Q: What does r2SCAN give for monoclinic Cd7S2Se2Te3 (C2/m)?
A: The calculated Eg is 0.00 eV.

Task: estimate the r2SCAN result for orthorhombic GaIn3As2Sb2 (Amm2) (+2% equibiaxial strain in (010)).
Answer: longest In bond length in the first coordination shell 2.832 Å and out-of-plane strain ε⊥ for the (010) orientation -1.267 %

Q: What does r2SCAN give for monoclinic BaSbAs (P2_1/m) (uniaxially strained by -0.5% along [001]) (remark: doubtful)?
A: The density of states within about 0.2 eV of the Fermi energy is 0.292 states/eV per atom.

Q: What does N12-SX give for SnZnSi2O6 (R3) (on the lattice of SnZnGe2O6)?
A: The calculated minimum vertical band gap is 4.326 eV.

Q: What does r2SCAN give for cubic intermetallic TaCo2 (Fd-3m)?
A: The magnetization M is 1.04 Bohr magnetons per atom.

Q: What does HSE06 give for trigonal TaHfS3Te (P3m1)?
A: The calculated Eg is 0.00 eV.

Q: What does LDA give for rhombohedral scandium nickel chromium oxide (ScNiCr2O6) (R3) (remark: not the ground state)?
A: The density of states within about 0.2 eV of the Fermi energy is 0.572 states/eV per atom, the spin polarization around the Fermi energy is 96.76 % and the maximum local spin moment is 2.441 μB.

Q: What does r2SCAN give for orthorhombic tantalum cobalt iridium germanide (Ta2CoIrGe2) (Pmc2_1) ((100) biaxial strain, ε∥ = +2.4%, ε⊥ = 0)?
A: The strain energy is 26.71 meV/atom and the half-trace of the in-plane stress tensor (compression negative) is 11.66 GPa.

Q: What does MACE-MPA-0 (machine-learned potential) give for trigonal Sn4GeSi3 (P3m1)?
A: The Hill-averaged shear modulus GH is 21.91 GPa, the Young's modulus (Voigt–Reuss–Hill average) is 57.94 GPa, the elastic modulus C11 is 68.42 GPa, the elastic modulus C12 is 34.49 GPa, the elastic modulus C13 is 45.65 GPa and the elastic modulus C33 is 128.9 GPa.

Q: What does r2SCAN give for C14 Os2Y (P6_3/mmc) (+1.2% equibiaxial strain in (0001)) (remark: doubtful)?
A: The strain energy is 4.022 meV/atom.

Q: What does r2SCAN give for orthorhombic intermetallic Co3Pt2PdNi2 (Pmmm) (uniaxially strained by +1.2% along [001])?
A: The length of lattice vector a is 3.626 Å, the unit cell dimension b is 3.683 Å, the c is 7.603 Å, the crystal density is 12.93 g/cm3, the mean nearest-neighbor separation is 2.570 Å and the shortest Pt–neighbor distance in the first coordination shell is 2.565 Å.

Task: estimate the LDA result for cubic beryllium germanide (Be2Ge) (Fm-3m).
Answer: Poisson's ratio (Hill) 0.269, longitudinal sound velocity vl (polycrystalline) 6.631 km/s, transverse elastic wave velocity in the polycrystal 3.726 km/s and Debye temperature (elastic) 533.3 K